Calculated properties

Zn16RuSi15O48 (P1) by DFT (r2SCAN) => net spin moment 0.0 μB/atom
Mn2OsGe5 (P-4n2) by DFT (r2SCAN) => net spin moment 0.1 μB/atom
monoclinic Ga2Se3 by rev-vdW-DF2 => net spin moment 0.0 μB/atom
tetragonal SrWO4 by DFT (PBEsol) => net spin moment 0.0 μB/atom